DFT-HSE06 gives the complex formed by Sn substituting for Hf and W substituting for Hf in monoclinic hafnia (charge 0, spin 1, about C1 symmetry, nucleus: Hf with 7 O at 2.04 to 2.25 Å, 3.41 Å from the atom with the most spin) a local spin population from Voronoi analysis of 0.003 electrons and an integrated d spin density inside the atomic PAW sphere of 0.002 electrons.